Computed values

Compound	Symmetry	Case	Method	Remark	Result
tetragonal LaPd2Ge2	I4/mmm	pressure: 2 GPa	DFT (LDA)	-	density of electronic states g(E) within roughly 0.2 eV on either side of the Fermi level 0.573 states/eV per atom
Ta3Nb3Ga2	Pmm2	-	AM05	-	density of electronic states g(E) within roughly 0.2 eV on either side of the Fermi level 1.337 states/eV per atom
trigonal MoTaSTe3	P3m1	-	PBE+D3(BJ)	-	density of electronic states g(E) within roughly 0.2 eV on either side of the Fermi level 0.622 states/eV per atom
orthorhombic Mg3CO	Cmme	pressure: 8 GPa	DFT (LDA)	-	density of electronic states g(E) within roughly 0.2 eV on either side of the Fermi level 0.097 states/eV per atom
orthorhombic Hg3Sb	Pmmm	-	SCAN	-	density of electronic states g(E) within roughly 0.2 eV on either side of the Fermi level 0.403 states/eV per atom; ⟨v_F⟩ 9.311 10⁵ m/s
tetragonal MoCoNiCu	I-4m2	+2.25% shear, axes [110] and [001]	DFT (LDA)	-	density of electronic states g(E) within roughly 0.2 eV on either side of the Fermi level 0.805 states/eV per atom; ⟨v_F⟩ 2.768 10⁵ m/s
cubic Nb3Rh	Pm-3n	-	LDA (VWN)	-	density of electronic states g(E) within roughly 0.2 eV on either side of the Fermi level 0.789 states/eV per atom
cubic hafnium mononitride	F-43m	-1% (110) biaxial strain	DFT-PBE	-	density of electronic states g(E) within roughly 0.2 eV on either side of the Fermi level 0.317 states/eV per atom; ⟨v_F⟩ 7.475 10⁵ m/s
CdFeO2	P4/mmm	-	DFT-PBEsol	-	density of electronic states g(E) within roughly 0.2 eV on either side of the Fermi level 0.508 states/eV per atom; ⟨v_F⟩ 3.565 10⁵ m/s; spin polarisation of the electronic states near the Fermi level -63.53 %; largest local spin magnetic moment μ_spin 2.890 μ_B
RuNiSi4	P4/mmm	-	DFT-PBE	-	density of electronic states g(E) within roughly 0.2 eV on either side of the Fermi level 0.341 states/eV per atom
SnGeO2Te2	Cmmm	-	DFT-PBE	-	density of electronic states g(E) within roughly 0.2 eV on either side of the Fermi level 0.298 states/eV per atom
rhombohedral Ti4CrFe2Cu	R3m	-	DFT-PBE	-	density of electronic states g(E) within roughly 0.2 eV on either side of the Fermi level 0.832 states/eV per atom
hexagonal TaNbS2Se2	P-6m2	-	PBE+D3(BJ)	-	density of electronic states g(E) within roughly 0.2 eV on either side of the Fermi level 0.857 states/eV per atom
tetragonal YPbPS	P4/mmm	-1.2% (001) biaxial strain	DFT-r2SCAN	doubtful	density of electronic states g(E) within roughly 0.2 eV on either side of the Fermi level 0.037 states/eV per atom
monoclinic Sn2HfRuO6	C2/m	-	vdW-DF2	-	density of electronic states g(E) within roughly 0.2 eV on either side of the Fermi level 0.375 states/eV per atom; spin polarisation of the electronic states near the Fermi level -91.34 %; largest local spin magnetic moment μ_spin 1.264 μ_B
orthorhombic nickel monosilicide	Pmmn	-	RPBE	-	density of electronic states g(E) within roughly 0.2 eV on either side of the Fermi level 0.289 states/eV per atom; ⟨v_F⟩ 5.582 10⁵ m/s
CoNiSi4	P4/mmm	-1.5% biaxial strain in the (001) plane	DFT-PBEsol	-	density of electronic states g(E) within roughly 0.2 eV on either side of the Fermi level 0.186 states/eV per atom; mean biaxial stress (tension positive) -3.413 GPa
hexagonal ReSSe	P-6m2	-	DFT-PBEsol	-	density of electronic states g(E) within roughly 0.2 eV on either side of the Fermi level 0.825 states/eV per atom
trigonal MoPtP2F2	P3m1	pressure: 1.5 GPa	rev-vdW-DF2	doubtful	density of electronic states g(E) within roughly 0.2 eV on either side of the Fermi level 0.433 states/eV per atom
rock-salt gallium(III) arsenide	Fm-3m	-	MS2	-	density of electronic states g(E) within roughly 0.2 eV on either side of the Fermi level 0.525 states/eV per atom; ⟨v_F⟩ 9.903 10⁵ m/s
cubic Mo2NiAl	Fm-3m	pressure: 6 GPa	DFT-PBE	-	density of electronic states g(E) within roughly 0.2 eV on either side of the Fermi level 0.905 states/eV per atom; ⟨v_F⟩ 3.197 10⁵ m/s
trigonal NbWCrN3	P3m1	-	DFT (LDA)	not the ground state; doubtful	density of electronic states g(E) within roughly 0.2 eV on either side of the Fermi level 0.614 states/eV per atom
orthorhombic Ru2CoNiAl4	Cmmm	-	DFT (LDA)	-	density of electronic states g(E) within roughly 0.2 eV on either side of the Fermi level 0.473 states/eV per atom
tetragonal WMoAgAl5	P4/mmm	+3.6% equibiaxial strain in (100), other strain components zero	DFT (LDA)	-	density of electronic states g(E) within roughly 0.2 eV on either side of the Fermi level 0.217 states/eV per atom; E_strained − E_unstrained 38.36 meV/atom; mean biaxial stress (tension positive) 10.56 GPa
rhombohedral Pd3GaBiS2	R-3m	-3% (10-10) biaxial strain	DFT-PBEsol	-	density of electronic states g(E) within roughly 0.2 eV on either side of the Fermi level 0.422 states/eV per atom
rock-salt ZrN	Fm-3m	-	PW91	-	density of electronic states g(E) within roughly 0.2 eV on either side of the Fermi level 0.337 states/eV per atom; ⟨v_F⟩ 10.09 10⁵ m/s
trigonal Pb3SiS	P3m1	pressure: 2 GPa	DFT-PBE	-	density of electronic states g(E) within roughly 0.2 eV on either side of the Fermi level 0.532 states/eV per atom
trigonal NbCrN2	P3m1	same cell size and shape as NbVN2	DFT-PBE	-	density of electronic states g(E) within roughly 0.2 eV on either side of the Fermi level 0.570 states/eV per atom; ⟨v_F⟩ 2.812 10⁵ m/s; spin polarisation of the electronic states near the Fermi level 6.02 %; largest local spin magnetic moment μ_spin 1.816 μ_B
monoclinic Co4GeSi	C2/m	same cell size and shape as Pt4GeSi	DFT-PBEsol	-	density of electronic states g(E) within roughly 0.2 eV on either side of the Fermi level 1.813 states/eV per atom; spin polarisation of the electronic states near the Fermi level -70.75 %; largest local spin magnetic moment μ_spin 1.016 μ_B
orthorhombic In2BSb3	Imm2	[001] axis strained uniaxially by -1.2%	DFT-r2SCAN	-	density of electronic states g(E) within roughly 0.2 eV on either side of the Fermi level 0.047 states/eV per atom; E_strained − E_unstrained 0.881 meV/atom; uniaxial stress σ (positive in tension) -0.779 GPa
hexagonal Zr2PbO3	P-6m2	pressure: 6 GPa	DFT-PBE	-	density of electronic states g(E) within roughly 0.2 eV on either side of the Fermi level 0.490 states/eV per atom
tetragonal TiNiSi2	P4/mmm	+1.5% (001) biaxial strain	DFT-PBEsol	-	density of electronic states g(E) within roughly 0.2 eV on either side of the Fermi level 0.471 states/eV per atom; E_strained − E_unstrained 4.054 meV/atom; mean biaxial stress (tension positive) 3.939 GPa